Computed values

With BLYP, we obtain for ZrAl4C4 in P-3m1 a density of states within about 0.4 eV of the Fermi level of 0.119 states/eV per atom.
Calculations on BiInAg5O6 in P312 with GGA-PBEsol yield a density of states within about 0.4 eV of the Fermi level of 0.167 states/eV per atom.
Calculations on VTiO4 in P-421m with GGA-PBEsol yield a density of states within about 0.4 eV of the Fermi level of 0.393 states/eV per atom, a spin polarisation near the Fermi level of 80.70 % and a largest spin moment on one atom of 0.720 μB.
Calculations on Si3Sb4 in P63/m with PBEsol+D3 yield a density of states within about 0.4 eV of the Fermi level of 0.334 states/eV per atom.
With DFT-LDA, we obtain for NbRu2IrO8 in Cmm2 (-1% uniaxial strain along [001]) a density of states within about 0.4 eV of the Fermi level of 0.484 states/eV per atom, an energy relative to the unstrained cell of 0.802 meV/atom and a uniaxial stress, positive in tension of -2.193 GPa.
Calculations on ordered PtGe0.5Si0.5 in Pmc21 with DFT-LDA yield a density of states within about 0.4 eV of the Fermi level of 0.253 states/eV per atom.
Calculations on PbSi5Ge6 in P3m1 (uniaxial [0001] strain of -1%) with GGA-PBE yield a density of states within about 0.4 eV of the Fermi level of 0.114 states/eV per atom, an energy relative to the unstrained cell of 0.829 meV/atom and a uniaxial stress, positive in tension of -0.940 GPa.
Calculations on Li2FeSe3 in C2/m with GGA-PBEsol yield a density of states within about 0.4 eV of the Fermi level of 0.633 states/eV per atom, a spin polarisation near the Fermi level of -57.91 % and a largest spin moment on one atom of 1.679 μB.
Calculations on MoW3Ge2Si6 in C2/m (biaxially strained by -3% in the (100) plane, cell otherwise fixed) with r²SCAN yield a density of states within about 0.4 eV of the Fermi level of 0.112 states/eV per atom, an energy relative to the unstrained cell of 47.49 meV/atom and a mean in-plane stress, positive in tension of -19.62 GPa.
With GGA-PBEsol, we obtain for Zr2HfN3 in Cmcm (biaxially strained by -3% in the (001) plane, cell otherwise fixed) a density of states within about 0.4 eV of the Fermi level of 0.285 states/eV per atom, an energy relative to the unstrained cell of 52.25 meV/atom and a mean in-plane stress, positive in tension of -25.85 GPa.
With r²SCAN, we obtain for ScNi6AsP3 in P-6m2 (+1.2% uniaxial strain along [0001]) a density of states within about 0.4 eV of the Fermi level of 0.515 states/eV per atom.
With GGA-PBE, we obtain for CoFeSi4 in Imma a density of states within about 0.4 eV of the Fermi level of 0.588 states/eV per atom and an energy relative to the R-3m order of 2.078 meV/atom.
With GGA-PBE, we obtain for ZnMn3C in Pm-3m (without spin polarization) a density of states within about 0.4 eV of the Fermi level of 1.515 states/eV per atom.
Calculations on Al6Cu2CoMn3 in P4/mmm (at 20 GPa) with DFT-LDA yield a density of states within about 0.4 eV of the Fermi level of 0.575 states/eV per atom, a spin polarisation near the Fermi level of -43.68 % and a largest spin moment on one atom of 1.606 μB.
With optB88-vdW, we obtain for MoW2SnS8 in P3m1 (uniaxial [11-20] strain of -3%) a density of states within about 0.4 eV of the Fermi level of 0.082 states/eV per atom.
Calculations on Ta2AlC3 in Cmcm (constrained to the HfTa2C3 lattice) with GGA-PBE yield a density of states within about 0.4 eV of the Fermi level of 0.206 states/eV per atom.